DFT results

r2SCAN predicts that a Zn atom (bonded to 4 O; 3.61 Å from the defect) at an O vacancy (charge 0; the missing O was bonded to 1 Ga and 3 Zn; nearest metals Zn at 1.5 Å, Zn at 1.6 Å, Zn at 1.9 Å, Ga at 2.6 Å and Zn at 3.1 Å) in amorphous In-Ga-Zn-O (In:Ga:Zn = 1:3:6) (remark: not checked against measurements; a learned potential made the glass; includes a lasting rearrangement of the glass; with the core hole its sign may differ) has an initial-state Zn 1s binding-energy shift (relative to its element's mean in the defect-free film) of 0.53 eV and an initial-state Zn 1s binding-energy shift (relative to the same atom without the defect) of -0.06 eV.

r2SCAN gives a Zn atom (bonded to 4 O; to 5 O without the defect; 3.40 Å from the defect) at an O vacancy (charge +2; the missing O was bonded to 1 In, 1 Ga and 2 Zn; nearest metals Zn at 1.6 Å, In at 2.3 Å, Zn at 2.3 Å, Ga at 2.7 Å and In at 3.4 Å) in a-InGaZnO₄ (cooling rate 270 K/ps) (remark: not checked against measurements; a learned potential made the glass; without the cell's charged background, about 0.2 eV higher per unit of positive charge; with the core hole its sign may differ) an initial-state Zn 1s binding-energy shift (relative to its element's mean in the defect-free film) of 0.21 eV and an initial-state Zn 1s binding-energy shift (relative to the same atom without the defect) of 0.57 eV.

r2SCAN predicts that a Zn atom (bonded to 4 O; 3.94 Å from the defect) at an O vacancy (charge +2; the missing O was bonded to 4 In; nearest metals In at 2.2 Å, In at 2.5 Å, In at 2.6 Å, In at 2.6 Å and Zn at 2.9 Å) in amorphous In-Zn oxide (In:Zn = 1:3) (remark: not checked against measurements; a learned potential made the glass; without the cell's charged background, about 0.2 eV higher per unit of positive charge; with the core hole its sign may differ) has an initial-state Zn 1s binding-energy shift (relative to its element's mean in the defect-free film) of 0.16 eV and an initial-state Zn 1s binding-energy shift (relative to the same atom without the defect) of 0.15 eV.

r2SCAN predicts that a Zn atom (bonded to 5 O; to 6 O without the defect; 2.55 Å from the defect) at interstitial H (charge -1; as H on metal; nearest metals Zn at 1.6 Å, In at 2.1 Å, Zn at 2.6 Å, Zn at 2.7 Å and Zn at 3.1 Å) in amorphous In-Ga-Zn oxide (In:Ga:Zn = 3:1:2) (remark: not checked against measurements; a learned potential made the glass; usually not the lowest form at this charge; without the cell's charged background, about 0.2 eV higher per unit of positive charge; with the core hole its sign may differ) has an initial-state Zn 1s binding-energy shift (relative to its element's mean in the defect-free film) of -0.22 eV and an initial-state Zn 1s binding-energy shift (relative to the same atom without the defect) of 0.12 eV.

r2SCAN predicts that a Zn atom (bonded to 4 O; to 5 O without the defect; 3.59 Å from the defect) at an O vacancy holding one H (charge +1; as H on metal; the missing O was bonded to 1 Ga and 3 Zn; nearest metals Zn at 1.7 Å, Zn at 1.8 Å, Zn at 2.6 Å, Ga at 3.2 Å and Ga at 3.2 Å) in amorphous Ga-Zn-O with Ga:Zn = 1:1 (remark: not checked against measurements; a learned potential made the glass; includes a lasting rearrangement of the glass; without the cell's charged background, about 0.2 eV higher per unit of positive charge; with the core hole its sign may differ) has an initial-state Zn 1s binding-energy shift (relative to its element's mean in the defect-free film) of 0.69 eV and an initial-state Zn 1s binding-energy shift (relative to the same atom without the defect) of 0.47 eV.

r2SCAN gives a Zn atom (bonded to 5 O; 3.66 Å from the defect) at an O vacancy holding one H (charge -1; as H on metal; the missing O was bonded to 2 In and 2 Zn; nearest metals Zn at 1.9 Å, In at 1.9 Å, Zn at 2.3 Å, In at 2.6 Å and Zn at 3.7 Å) in amorphous In-Ga-Zn-O (In:Ga:Zn = 2:1:3) (remark: not checked against measurements; a learned potential made the glass; it may ionize in a larger cell; metals trap two of the electrons, and in HSE06 such forms are almost never as stable as charge +1; without the cell's charged background, about 0.2 eV higher per unit of positive charge; with the core hole its sign may differ) an initial-state Zn 1s binding-energy shift (relative to its element's mean in the defect-free film) of -0.05 eV and an initial-state Zn 1s binding-energy shift (relative to the same atom without the defect) of 0.11 eV.

r2SCAN gives a Zn atom (bonded to 4 O; 3.85 Å from the defect) at interstitial H (charge -1; as H on metal; nearest metals Zn at 1.7 Å, Zn at 1.7 Å, Ga at 2.5 Å, Zn at 3.0 Å and Ga at 3.2 Å) in amorphous In-Ga-Zn-O (In:Ga:Zn = 1:1:2) (remark: not checked against measurements; a learned potential made the glass; usually not the lowest form at this charge; without the cell's charged background, about 0.2 eV higher per unit of positive charge; with the core hole its sign may differ) an initial-state Zn 1s binding-energy shift (relative to its element's mean in the defect-free film) of 0.10 eV and an initial-state Zn 1s binding-energy shift (relative to the same atom without the defect) of -0.09 eV.

r2SCAN gives a Zn atom (bonded to 4 O; 3.51 Å from the defect) at an O vacancy holding one H (charge -1; as H on metal; the missing O was bonded to 2 In, 1 Ga and 1 Zn; nearest metals In at 1.8 Å, In at 1.9 Å, In at 2.7 Å, In at 3.3 Å and Ga at 3.6 Å) in amorphous In-Ga-Zn-O (In:Ga:Zn = 5:1:3) (remark: not checked against measurements; a learned potential made the glass; it may ionize in a larger cell; metals trap two of the electrons, and in HSE06 such forms are almost never as stable as charge +1; without the cell's charged background, about 0.2 eV higher per unit of positive charge; with the core hole its sign may differ) an initial-state Zn 1s binding-energy shift (relative to its element's mean in the defect-free film) of 0.14 eV and an initial-state Zn 1s binding-energy shift (relative to the same atom without the defect) of 0.05 eV.

r2SCAN predicts that a Zn atom (bonded to 4 O; 3.78 Å from the defect) at an O vacancy holding one H (charge +1; as H on metal; the missing O was bonded to 3 In and 1 Ga; nearest metals Ga at 1.8 Å, In at 2.4 Å, In at 2.5 Å, In at 2.5 Å and Ga at 3.6 Å) in amorphous In-Ga-Zn oxide (In:Ga:Zn = 2:1:2) (remark: not checked against measurements; a learned potential made the glass; without the cell's charged background, about 0.2 eV higher per unit of positive charge; with the core hole its sign may differ) has an initial-state Zn 1s binding-energy shift (relative to its element's mean in the defect-free film) of 0.60 eV and an initial-state Zn 1s binding-energy shift (relative to the same atom without the defect) of 0.35 eV.

r2SCAN predicts that a Zn atom (bonded to 5 O; 3.56 Å from the defect) at an O vacancy holding one H (charge -1; as H on metal; the missing O was bonded to 4 Zn; nearest metals Zn at 1.8 Å, Zn at 1.9 Å, Zn at 2.4 Å, Zn at 2.6 Å and Zn at 3.2 Å) in amorphous In-Zn-O with In:Zn = 1:5 (remark: not checked against measurements; a learned potential made the glass; it may ionize in a larger cell; metals trap two of the electrons, and in HSE06 such forms are almost never as stable as charge +1; without the cell's charged background, about 0.2 eV higher per unit of positive charge; with the core hole its sign may differ) has an initial-state Zn 1s binding-energy shift (relative to its element's mean in the defect-free film) of -0.40 eV and an initial-state Zn 1s binding-energy shift (relative to the same atom without the defect) of -0.11 eV.

r2SCAN gives a Zn atom (bonded to 5 O; 2.74 Å from the defect) at interstitial H (charge +1; as a hydroxyl; nearest metals Ga at 2.5 Å, In at 2.7 Å, Zn at 2.7 Å, In at 2.9 Å and Ga at 2.9 Å) in amorphous In-Ga-Zn oxide (In:Ga:Zn = 1:2:1) (remark: not checked against measurements; a learned potential made the glass; without the cell's charged background, about 0.2 eV higher per unit of positive charge; with the core hole its sign may differ) an initial-state Zn 1s binding-energy shift (relative to its element's mean in the defect-free film) of 0.08 eV and an initial-state Zn 1s binding-energy shift (relative to the same atom without the defect) of 0.07 eV.

r2SCAN gives a Zn atom (bonded to 4 O; 3.75 Å from the defect) at an O vacancy holding one H (charge +1; as H on metal; the missing O was bonded to 3 In and 1 Ga; nearest metals Ga at 2.1 Å, In at 2.2 Å, In at 2.3 Å, In at 2.6 Å and Zn at 3.6 Å) in amorphous In-Ga-Zn-O (In:Ga:Zn = 3:2:1) (remark: not checked against measurements; a learned potential made the glass; without the cell's charged background, about 0.2 eV higher per unit of positive charge; with the core hole its sign may differ) an initial-state Zn 1s binding-energy shift (relative to its element's mean in the defect-free film) of 0.59 eV and an initial-state Zn 1s binding-energy shift (relative to the same atom without the defect) of 0.08 eV.

r2SCAN gives a Zn atom (bonded to 4 O; 3.35 Å from the defect) at interstitial H (charge -1; as H on metal; nearest metals Zn at 1.6 Å, Zn at 1.8 Å, Zn at 2.8 Å, Zn at 3.2 Å and Ga at 3.3 Å) in amorphous Ga-Zn oxide (Ga:Zn = 1:2) (remark: not checked against measurements; a learned potential made the glass; usually not the lowest form at this charge; includes a lasting rearrangement of the glass; without the cell's charged background, about 0.2 eV higher per unit of positive charge; with the core hole its sign may differ) an initial-state Zn 1s binding-energy shift (relative to its element's mean in the defect-free film) of -0.01 eV and an initial-state Zn 1s binding-energy shift (relative to the same atom without the defect) of -0.15 eV.

r2SCAN gives a Zn atom (neighbours O at 1.84, 1.88 and 1.90 Å; nearest metal Zn at 2.79 Å; 2.88 Å from the defect) at interstitial H (charge +1; as a hydroxyl; nearest metals Zn at 2.3 Å, Ga at 2.5 Å, Zn at 2.5 Å, In at 2.6 Å and Zn at 2.9 Å) in amorphous In-Ga-Zn-O (In:Ga:Zn = 1:1:4) (remark: not checked against measurements; a learned potential made the glass; includes a lasting rearrangement of the glass; without the cell's charged background, about 0.2 eV higher per unit of positive charge; with the core hole its sign may differ) an initial-state Zn 1s binding-energy shift (relative to its element's mean in the defect-free film) of 0.93 eV and an initial-state Zn 1s binding-energy shift (relative to the same atom without the defect) of 0.94 eV.

r2SCAN gives a Zn atom (bonded to 4 O; 2.55 Å from the defect) at interstitial H (charge -1; as a hydroxyl; nearest metals In at 2.5 Å, Zn at 2.6 Å, Ga at 2.6 Å, In at 2.6 Å and In at 3.0 Å) in amorphous In-Ga-Zn-O (In:Ga:Zn = 2:1:1) (remark: not checked against measurements; a learned potential made the glass; it may ionize in a larger cell; metals trap two of the electrons, and in HSE06 such forms are almost never as stable as charge +1; includes a lasting rearrangement of the glass; without the cell's charged background, about 0.2 eV higher per unit of positive charge; with the core hole its sign may differ) an initial-state Zn 1s binding-energy shift (relative to its element's mean in the defect-free film) of 0.21 eV and an initial-state Zn 1s binding-energy shift (relative to the same atom without the defect) of 0.21 eV.

r2SCAN predicts that a Zn atom (bonded to 4 O; 2.75 Å from the defect) at an O vacancy (charge 0; the missing O was bonded to 2 In and 1 Zn; nearest metals In at 1.3 Å, In at 2.2 Å, Zn at 2.8 Å, Ga at 3.2 Å and In at 3.5 Å) in amorphous In-Ga-Zn oxide (In:Ga:Zn = 3:1:1) (remark: not checked against measurements; a learned potential made the glass; includes a lasting rearrangement of the glass; with the core hole its sign may differ) has an initial-state Zn 1s binding-energy shift (relative to its element's mean in the defect-free film) of 0.33 eV and an initial-state Zn 1s binding-energy shift (relative to the same atom without the defect) of 0.30 eV.